Calculated properties

HSE06 on r²SCAN+rVV10 geometries gives Lu-doped rocksalt Al0.75Sc0.25N with 4.17% of the cation sites substituted (σ = 0, single SQS configuration, Al34Sc12Lu2N48) (remark: the same calculation in r2SCAN+rVV10 missed its lab check) an energy referenced to the wurtzite polymorph of 179.3 meV per formula unit.
r²SCAN gives vacancy-compensated Ge-doped rocksalt Zn0.67Mg0.33O (Ge on 2.08% and vacancies on 2.08% of all cation sites) (σ = 0, single SQS configuration, Zn30Mg16GeO48) (remark: the same calculation in r2SCAN+rVV10 missed its lab check) an energy referenced to the wurtzite polymorph of 29.3 meV per formula unit.
r²SCAN+rVV10 gives planar-constrained hexagonal h-GaN with 4.17% of the cations replaced by Li and 8.33% by Zr (σ = 0, single SQS configuration, Ga42Zr4Li2N48) (remark: not checked against measurements) an energy referenced to the wurtzite polymorph of 364.3 meV per formula unit.
r²SCAN+rVV10 gives zinc blende GaN doped with 25% B on the cation sites (σ = 0, single SQS configuration, Ga36B12N48) (remark: not checked against measurements) an energy referenced to the wurtzite polymorph of 13.5 meV per formula unit.
r²SCAN gives zinc blende AlN doped with 8.33% La on the cation sites (σ = 0, single SQS configuration, Al44La4N48) (remark: not checked against measurements) an energy referenced to the wurtzite polymorph of 44.0 meV per formula unit.
PBEsol predicts that planar-constrained hexagonal h-AlN with 25% of the cations replaced by Ca and 25% by Ti (σ = 0, single SQS configuration, Al24Ca12Ti12N48) (remark: not checked against measurements) has an energy referenced to the wurtzite polymorph of 98.0 meV per formula unit.
PBEsol gives layered hexagonal (held flat) AlN with Ca on 33.3% of the cation sites and Ta on 16.7% of the cation sites (stress-free, one quasi-random Al24Ca16Ta8N48 cell) (remark: not checked against measurements) an energy referenced to the wurtzite polymorph of 48.4 meV per formula unit.
LDA gives layered hexagonal (held flat) Al0.83Sc0.17N with In on 4.17% of the cation sites (stress-free, one quasi-random Al38Sc8In2N48 cell) (remark: not checked against measurements) an energy referenced to the wurtzite polymorph of 132.5 meV per formula unit.
LDA predicts that layered hexagonal (held flat) AlN with Ca on 16.7% of the cation sites and Ta on 8.33% of the cation sites (stress-free, one quasi-random Al36Ca8Ta4N48 cell) (remark: not checked against measurements) has an energy referenced to the wurtzite polymorph of 152.4 meV per formula unit.
LDA predicts that Mg-doped rocksalt ZnO with 66.7% of the cation sites substituted (σ = 0, single SQS configuration, Mg32Zn16O48) (remark: the same calculation in r2SCAN+rVV10 missed its lab check) has an energy referenced to the wurtzite polymorph of -116.6 meV per formula unit.
LDA predicts that layered hexagonal GaN doped with 8.33 cat% Sb, held flat (σ = 0, single SQS configuration, Ga44Sb4N48) (remark: not checked against measurements) has an energy referenced to the wurtzite polymorph of 465.8 meV per formula unit.
PBEsol gives calcium and tantalum co-doped zinc blende GaN, 25 at.% Ca and 12.5 at.% Ta on the cation sublattice (σ = 0, single SQS configuration, Ga30Ca12Ta6N48) (remark: not checked against measurements) an energy referenced to the wurtzite polymorph of 41.3 meV per formula unit.
r²SCAN+rVV10 predicts that layered hexagonal GaN doped with 16.7 cat% La, held flat (σ = 0, single SQS configuration, Ga40La8N48) (remark: not checked against measurements) has an energy referenced to the wurtzite polymorph of 402.9 meV per formula unit.
LDA predicts that Sc-doped rocksalt GaN with 41.7% of the cation sites substituted (σ = 0, single SQS configuration, Ga28Sc20N48) (remark: the same calculation in r2SCAN+rVV10 missed its lab check) has an energy referenced to the wurtzite polymorph of 222.7 meV per formula unit.
r²SCAN predicts that Y-doped rocksalt Al0.83Sc0.17N with 4.17% of the cation sites substituted (σ = 0, single SQS configuration, Al38Sc8Y2N48) (remark: the same calculation in r2SCAN+rVV10 missed its lab check) has an energy referenced to the wurtzite polymorph of 288.4 meV per formula unit.
PBEsol gives vacancy-compensated Ge-doped rocksalt AlN (Ge on 6.25% and vacancies on 2.08% of all cation sites) (σ = 0, single SQS configuration, Al44Ge3N48) (remark: the same calculation in r2SCAN+rVV10 missed its lab check) an energy referenced to the wurtzite polymorph of 221.7 meV per formula unit.
r²SCAN+rVV10 predicts that cubic (B1) AlN with 4.17% cation-site Mg and 4.17% anion-site O substitution (σ = 0, single SQS configuration, Al46Mg2N46O2) (remark: this method missed its lab check) has an energy referenced to the wurtzite polymorph of 274.7 meV per formula unit.
HSE06 on r²SCAN+rVV10 geometries gives zinc blende Al0.75Sc0.25N with Y on 16.7% of the cation sites (stress-free, one quasi-random Al28Sc12Y8N48 cell) (remark: not checked against measurements) an energy referenced to the wurtzite polymorph of 131.4 meV per formula unit.
r²SCAN gives Mg+Zr co-substituted rocksalt GaN (cation-site fractions: 4.17% Mg, 4.17% Zr) (σ = 0, single SQS configuration, Ga44Mg2Zr2N48) (remark: the same calculation in r2SCAN+rVV10 missed its lab check) an energy referenced to the wurtzite polymorph of 813.2 meV per formula unit.
r²SCAN predicts that zinc blende AlN with Zn on 8.33% of the cation sites and V on 4.17% of the cation sites (stress-free, one quasi-random Al42Zn4V2N48 cell) (remark: not checked against measurements) has an energy referenced to the wurtzite polymorph of 80.9 meV per formula unit.
HSE06 on r²SCAN+rVV10 geometries gives zinc blende Al0.75Sc0.25N doped with 33.3% Ga on the cation sites (σ = 0, single SQS configuration, Al20Ga16Sc12N48) (remark: not checked against measurements) an energy referenced to the wurtzite polymorph of 82.1 meV per formula unit.
r²SCAN predicts that layered hexagonal (held flat) Al0.67Sc0.33N with La on 12.5% of the cation sites (stress-free, one quasi-random Al26Sc16La6N48 cell) (remark: not checked against measurements) has an energy referenced to the wurtzite polymorph of 140.1 meV per formula unit.
r²SCAN predicts that planar-constrained hexagonal h-Al0.67Sc0.33N with 8.33% of the cations replaced by Mg and 8.33% by Hf (σ = 0, single SQS configuration, Al24Sc16Hf4Mg4N48) (remark: not checked against measurements) has an energy referenced to the wurtzite polymorph of 30.9 meV per formula unit.
r²SCAN+rVV10 predicts that zinc blende GaN doped with 33.3% Sc on the cation sites (σ = 0, single SQS configuration, Ga32Sc16N48) (remark: not checked against measurements) has an energy referenced to the wurtzite polymorph of 57.9 meV per formula unit.